DFT results

Task: estimate the EV93 result for an atomically thin sheet of AsSeCl [C2/m] (2L).
Answer: calculated direct gap E$_{g}$,dir 1.434 eV

Task: estimate the MS2 result for trigonal Te [P3$_{1}$21] (remark: doubtful: the gap is so narrow that the bands may be crossed or inverted).
Answer: calculated direct gap E$_{g}$,dir 0.062 eV
Experiment gives Te (P3121) a band gap of 0.33 eV (0 K).

Q: What does HSE give for a slab cut parallel to the (100) plane of Fr$_{4}$OCl$_{2}$ (film thickness ~14 Å, plane indexed on the ordered lattice)?
A: The calculated direct gap E$_{g}$,dir is 1.338 eV.

Task: estimate the r²SCAN result for the (001) surface plane of PdSnS [P2$_{1}$3] (12.2 Å thick layer).
Answer: calculated direct gap E$_{g}$,dir 0.415 eV

Q: What does HISS give for Pb$_{5}$SSe$_{2}$Te$_{2}$ [I4mm]?
A: The calculated direct gap E$_{g}$,dir is 1.004 eV and the hole effective mass (harmonic mean over directions) is 0.211 m_e.

Task: estimate the optB86b-vdW result for the (11-20) surface of CdSnCl6 [R-3] (9.4 Å film).
Answer: calculated direct gap E$_{g}$,dir 1.304 eV

Task: estimate the HSE result for Al$_{3}$AsSb$_{2}$ [I$\bar{4}$m2].
Answer: calculated direct gap E$_{g}$,dir 1.598 eV

Task: estimate the HSE result for the (11$\bar{2}$0) surface plane of Rb$_{2}$NaIrCl$_{6}$ [P$\bar{3}$m1] (7.0 Å thick layer).
Answer: calculated direct gap E$_{g}$,dir 3.815 eV

Q: What does HISS give for the (11$\bar{2}$0) surface plane of InBP$_{2}$ [R3m] (9.1 Å thick layer)?
A: The calculated direct gap E$_{g}$,dir is 1.610 eV.

Q: What does HISS give for Ga$_{3}$Al$_{2}$NP$_{4}$ [Cm]?
A: The calculated direct gap E$_{g}$,dir is 2.125 eV and the hole effective mass (harmonic mean over directions) is 0.314 m_e.

Q: What does HSE give for the (110) surface plane of Ba$_{2}$HgAsBi [Cmc2$_{1}$] (9.2 Å thick layer)?
A: The calculated direct gap E$_{g}$,dir is 1.068 eV.

Task: estimate the HSE12s result for the (010) surface of Al5As2Sb3 [Cm] (6.3 Å film).
Answer: calculated direct gap E$_{g}$,dir 0.847 eV